Within r2SCAN+rVV10, Tl$_2$ZrS$_3$ in P2$_1$/m is found to have a shear modulus G of 19 GPa and a modulus of elasticity of 49 GPa.
Sc3TlN in Pm-3m was studied in r2SCAN meta-GGA, where its bulk elastic modulus equals 115 GPa.
Within r2SCAN meta-GGA, a dilute Cd solute in Fe$_3$Co$_4$Ge$_2$ in P$\bar{3}$m1 is found to have a ΔH$_{sol}$(Cd) of 1.42 eV, a dissolution energy of cadmium at saturation of 1.42 eV and a misfit volume of Cd of 6.7 Å³.
Within r2SCAN+U, Ni16TiSi15O48 in P1 is found to have a total magnetic moment per atom of 0.00 μ_B/atom.
The (110) surface of Ag8Sn3WTe4S8 in Cm was studied in r2SCAN+rVV10 (remark: perhaps lowered by a distortion), where its γ$_{surf}$ equals 0.43 J/m².
Rh$_2$SnBi in P$\bar{6}$m2 was studied in r2SCAN meta-GGA, where its bulk elastic modulus equals 138 GPa.
Within r2SCAN+rVV10, PbCu$_2$HgTeSe$_3$ in Cm is found to have a crystal density of 7.07 g/cc, an energy above the convex hull of competing phases of 92 meV/atom, an E$_{coh}$ of 3.05 eV per atom and a DOS at E$_F$ of 0.23 per eV per atom.
anatase TiO$_2$ was studied in r2SCAN meta-GGA (remark: no self-trapped carrier was found), where its self-trapping energy of the electron polaron equals 0.00 eV and its self-trapping energy E$_{ST}$ of an electron polaron on a metal or metalloid atom equals 0.00 eV.
a La$_3$ZnSi$_3$(001) slab in Cmcm was studied in r2SCAN meta-GGA, where its WF equals 3.00 eV.
Within the study of a defect (r2SCAN, against HSE06's band edges), $\mathrm{Fe_{i}}$ in thoreaulite (SnTa$_2$O$_6$) is found to have an E$_{form}$ (mid-gap Fermi level, growth conditions favoring the defect) of 1.59 eV and an interstitial formation energy at mid-gap (elemental reference) of 1.59 eV.
Within r2SCAN+rVV10, a TiMo$_2$C$_2$(10$\bar{1}$) slab in C2/c is found to have a WF of 4.28 eV.
a Ni$_3$RhGe$_4$(012) slab in P2$_1$/m (non-spin-polarized) was studied in RPBE, where its γ$_{surf}$ equals 1.03 J/m².